diffusion of the substitutional Mg–V_Ni complex along the [1-10]-axis Σ3 (111) symmetric tilt grain boundary of NiAl (CsCl type) | RPBE (remark: not checked against measurements) | segregation energy from the same defect in bulk NiAl (negative if bound): -0.76 eV